DFT results

compound, system, functional, remark, "dTS(Rh-Cl), breaking bond [Å]", "q_ads(TS), net Bader charge [e]", zero-point energy correction to the forward activation energy [eV]
decomposition of surface-bound RhCl₃ to surface-bound RhCl₂ and Cl on Rh(111) with 23.8 coadsorbed B atoms per nm², 1.01 nm² cell, rev-vdW-DF2, the layer has a lower arrangement that the search missed; the saddle has no imaginary mode on a rigid slab; the surface itself rearranges; counts from the reactant's rearranged layer; the saddle is mainly another motion than the bond's breaking, 2.82, -1.69, 0.00